Crystal & Symmetry & System & Theory & Volume [Å³/atom] \\
\hline
RbAsF4 & C2 & - & r²SCAN & 19 \\
CaMgZn2Al & I-4m2 & -0.75% (001) biaxial strain & r²SCAN & 20 \\
MnPd5 & Cmmm & - & HSE & 15 \\
L11 PdAg & - & - & EAM (force field) & 16 \\
ordered VS1.5Se0.5 & Pm & - & r²SCAN+rVV10 & 18 \\
CuGeP2 & I-42d & -1% biaxial strain in the (001) plane & GGA-PBEsol & 18 \\
CuInSiS4 & I-4 & -1% (001) biaxial strain & r²SCAN+D4 & 21 \\
BaCoNiAs2 & I-4m2 & - & r²SCAN & 20 \\
MoPt & P4/nmm & - & GGA-PBEsol & 15 \\
Hf4AuZnN2 & P-6m2 & - & r²SCAN & 16 \\
SrMgTe2 & R-3m & - & r²SCAN & 32 \\
Sr2ScBiO6 & R-3 & - & optB88-vdW & 14 \\